r2SCAN meta-GGA run on CsPt2In (I-42d) finished: total magnetic moment per atom = 0.0 Bohr magnetons per atom